Computed values

orthorhombic CSi in #44, under biaxial strain of -1.5% in the (001) plane by r2SCAN => maximum first-shell Si–neighbour separation r_max 1.951 angstrom, out-of-plane strain normal to (001) 0.744 %
orthorhombic O2Si in #72, under biaxial strain of -2.4% in the (010) plane by r2SCAN => maximum first-shell Si–neighbour separation r_max 1.624 angstrom, out-of-plane strain normal to (010) 1.012 %